First-principles data

1. wurtzite GaN, (P_N + Ca_Ga) complex, overall spin moment 0 μB when the defect charge is +1, 1 μB when it is 0, metastable arrangement when it is +1: DD-r2SCAN (remark: it has rearranged away from the named sites; from an extrapolated curve; such values missed their lab check) lattice relaxation energy in charge state +1, starting from the relaxed structure of charge state 0 1.18 eV